{"compound": "Ir", "space_group": "Fm-3m", "system": "S trapped at a vacancy", "method": "r²SCAN+rVV10 on rescaled r²SCAN geometries", "remark": "not checked against measurements; the small cell strains the interstitial, raising its energy", "log₁₀ c_v for 50% S trapping at 100 °C (c_v in vacancies per host atom)": -61.6, "log₁₀ c_v for 50% S trapping at 400 °C (c_v in vacancies per host atom)": -34.9, "log₁₀ c_v for 50% S trapping at 800 °C (c_v in vacancies per host atom)": -22.5}